Simulation summary

Calculations on a free-standing (-101) film of 3 cation layers cut from monoclinic (P21/c) ZrO2 (bare) with r2SCAN+rVV10 (remark: not checked against measurements; the film left that phase as it relaxed, and what it became depends on the search) yield a mean bond length in cation layer 1 (counted from the surface, mean of both faces) of 2.077 Å and a mean bond length in cation layer 2 (counted from the surface, mean of both faces) of 2.137 Å.
With r2SCAN+rVV10, we obtain for a Pca2_1 Hf0.5Zr0.5O2 (010) slab in vacuum (8 cation layers) (polar axis c, Hf and Zr in alternate planes, in-plane lattice relaxed, with areas as cut, bare) (remark: not checked against measurements) a mean bond length in cation layer 1 (counted from the surface, mean of both faces) of 2.080 Å, a mean bond length in cation layer 2 (counted from the surface, mean of both faces) of 2.137 Å, a mean bond length in cation layer 3 (counted from the surface, mean of both faces) of 2.145 Å and a mean bond length in cation layer 4 (counted from the surface, mean of both faces) of 2.141 Å.
With r2SCAN+rVV10, we obtain for a freestanding nanosheet of polar Pmn2_1-phase HfO2 with (101) faces and 6 cation layers (indexed on a 3.4 × 5.1 × 3.8 Å cell, with 1 × (F⁻ added on the positive face and O replaced by F on the negative face) per 26 Å² cell) (remark: not checked against measurements; it may have no barrier to the lower form; only metastable) a mean bond length in cation layer 1 (counted from the polarization's positive face) of 2.060 Å, a mean bond length in cation layer 2 (counted from the polarization's positive face) of 2.134 Å, a mean bond length in cation layer 3 (counted from the polarization's positive face) of 2.131 Å, a mean bond length in cation layer 4 (counted from the polarization's positive face) of 2.132 Å, a mean bond length in cation layer 5 (counted from the polarization's positive face) of 2.133 Å and a mean bond length in cation layer 6 (counted from the polarization's positive face) of 2.086 Å.